BEEF-vdW run on Sc2SbSe [R-3m] finished: density of states within about 0.2 eV of the Fermi energy = 0.495 states/eV per atom, Fermi velocity averaged over the Fermi surface = 4.732 10⁵ m/s
LAK run on TaMoC2 [P-6m2] finished: density of states within about 0.2 eV of the Fermi energy = 0.504 states/eV per atom, Fermi velocity averaged over the Fermi surface = 3.703 10⁵ m/s
r2SCAN meta-GGA run on TiPt3 [Pmmn], on the lattice of TiNi3 finished: density of states within about 0.2 eV of the Fermi energy = 0.355 states/eV per atom
r2SCAN meta-GGA run on MoReSe4, sheet, +1% uniaxial strain along a shortest lattice vector finished: density of states within about 0.2 eV of the Fermi energy = 0.544 states/eV per atom, E_strained − E_unstrained = 0.675 meV atom⁻¹, uniaxial stress as force per unit width (positive for tension) = 0.598 N/m
r²SCAN+rVV10 run on Sc2TiLaO6 [R3] finished: density of states within about 0.2 eV of the Fermi energy = 0.595 states/eV per atom, spin polarisation near the Fermi level = 100 %, maximum atom-resolved spin moment = 0.781 Bohr magnetons
WC run on Fe2In3 [P-3m1], (0001) plane strained biaxially by +1% finished: density of states within about 0.2 eV of the Fermi energy = 0.437 states/eV per atom, spin polarisation near the Fermi level = -42.33 %, maximum atom-resolved spin moment = 2.346 Bohr magnetons, E_strained − E_unstrained = 2.358 meV atom⁻¹, avg. in-plane stress (+ = tension) = 1.999 GPa
vdW-DF2 run on V2Se3 [C2/m], +1.6% axial strain in the [010] direction (remark: doubtful: the average over energy may be far from the value at the Fermi level itself, and can even change the other way) finished: density of states within about 0.2 eV of the Fermi energy = 0.441 states/eV per atom
PBEsol+SOC run on URhSi5 [P4/mmm] finished: density of states within about 0.2 eV of the Fermi energy = 0.931 states/eV per atom
HSE06 hybrid DFT run on Ti3Si5Ge [C2], -1.5% axial strain in the [100] direction finished: density of states within about 0.2 eV of the Fermi energy = 0.321 states/eV per atom, E_strained − E_unstrained = 3.372 meV atom⁻¹, uniaxial stress (tension positive) = -5.121 GPa
GGA-PBEsol run on V5Mo3 [P4/mmm] finished: density of states within about 0.2 eV of the Fermi energy = 1.000 states/eV per atom
DFT-LDA run on Sc2OS2 [P4/nmm], (001) plane strained biaxially by +3.6% finished: density of states within about 0.2 eV of the Fermi energy = 0.227 states/eV per atom, E_strained − E_unstrained = 27.27 meV atom⁻¹, avg. in-plane stress (+ = tension) = 7.316 GPa
GGA-PBEsol run on V5Co [Cmmm], +1.5% biaxial strain in the (001) plane, other dimensions held finished: density of states within about 0.2 eV of the Fermi energy = 0.973 states/eV per atom, E_strained − E_unstrained = 7.514 meV atom⁻¹, avg. in-plane stress (+ = tension) = 6.574 GPa